- rhombohedral CaHfO6Ru2 [#155]: DFT (PBE) theoretical density 7.632 g/cm3, average nearest-neighbor distance ⟨dNN⟩ 2.040 Å, a-axis lattice constant 5.662 Å, lattice constant c 12.15 Å, Ru-site bond length averaged over the 6 nearest neighbours 2.049 Å